Computed values

When an O atom (bonded to 2 In, 1 Ga and 1 Zn; 2.76 Å from the defect) at interstitial H (charge -1; as H on metal; nearest metals In at 1.8 Å, Ga at 2.7 Å, Zn at 2.9 Å, Ga at 2.9 Å and In at 2.9 Å) in InGaZnO4 (amorphous, quench rate = 3 K/ps) is calculated with LAK on r2SCAN geometries (remark: such values missed their lab check; a learned potential made the glass; usually not the lowest form at this charge; includes a lasting rearrangement of the glass), the ¹⁷O quadrupolar coupling constant C_Q is -2.39 MHz.